Compound	Functional	Remark	Result
Hg0.3125Cd0.6875Se0.9375Te0.0625/CdS0.5625Se0.375Te0.0625 on GaSb(001)	HSE06+SOC	-	electron barrier from the first layer into the second 0.463 eV; hole barrier from the first layer into the second 0.357 eV; calculated first layer's gap 0.739 eV; calculated second layer's gap 1.558 eV
tetragonal HfSiO<sub>4</sub>(101) covered by monoclinic ZrS<sub>3</sub>(001)	r2SCAN+rVV10 with HSE06 band edges	-	valence offset (film less substrate) 0.16 eV; conduction offset (film less substrate) -5.16 eV
crystalline PtRe gate on Al<sub>2</sub>O<sub>3</sub>, interfacial oxygen 7 nm⁻²	r²SCAN	a learned potential made the glass	work function of the parted electrode 6.178 eV; unrelaxed work of separation 1.523 J/m²
monoclinic ScNbO<sub>4</sub>(010) covered by hexagonal GaN(10-10)	r2SCAN+rVV10 with HSE06 band edges	-	valence offset (film less substrate) 2.14 eV; conduction offset (film less substrate) 0.21 eV